Computed values

According to PBEsol, RbNa2Ce3S6 (C2/m) has an average bond length from Rb to its 6 closest atoms of 3.147 Å and an average bond length from Na to its 6 closest atoms of 3.068 Å.

At the r2SCAN level, Rb4AuI2Cl (P2/m) shows an average bond length from Rb to its 6 closest atoms of 3.550 Å.

At the r2SCAN level, Rb2TlInO4 (P2/m, monoclinic) shows an average bond length from Rb to its 6 closest atoms of 2.846 Å.

According to PBEsol, Cs3RbTlBr5 (P1, triclinic) has an average bond length from Rb to its 6 closest atoms of 3.470 Å.

At the r2SCAN level, K2RbSc3Te6 (Cm, monoclinic) shows an average bond length from Rb to its 6 closest atoms of 3.570 Å and an average bond length from K to its 6 closest atoms of 3.549 Å.

According to PBEsol, CsRb3TlBr5 (P1, triclinic) has an average bond length from Rb to its 6 closest atoms of 3.429 Å.